Simulation summary

When delta-AuSn (P63/mmc) is calculated with DFT-PBEsol, the density of states within about 0.4 eV of the Fermi energy is 0.333 states/eV per atom. We ran BEEF-vdW on a Cu_{Pt} center in PtV₇ (Im-3m) (1 of 4 replaced) and found that its density of states within about 0.4 eV of the Fermi energy is 1.290 states/eV per atom. When a neutral V_{O} center (site 2 of 2) in RuSr₃O₆ (R-3) (periodic cell with 40 atoms) is calculated with AM05, the density of states within about 0.4 eV of the Fermi energy is 0.364 states/eV per atom, the spin polarization near the Fermi level is 84.91 %, the net magnetic moment of the simulation cell (spin only) is 10 μB and the largest atomic spin magnetic moment is 1.649 μB. When a neutral V_{Ni} center (site 1 of 2) in Al₃CuNi₂ (P2₁/m) (periodic cell with 24 atoms) is calculated with DFT-PBEsol, the density of states within about 0.4 eV of the Fermi energy is 0.303 states/eV per atom.